First-principles data

Crystal, Space group, System, Theory, Formation energy E_f [eV]
barium scandium tantalum oxide Ba2ScTaO6, Amm2, "neutral O vacancy (next to 1 Ta), 30-atom cell, μi = μi(pure element)", DFT-PBE, 6.03
silver lithium bismuth antimonide Ag2Li4BiSb, P4/nmm, "neutral Ag vacancy (next to 8 Li and 4 Sb), 32-atom cell, μi = μi(pure element)", DFT-PBEsol, 0.24